Simulation summary

SnCSi2O8 (C2), +3% biaxial strain in the (010) plane, other dimensions held; HSE06@PBE; calculated E_gap: 4.72 eV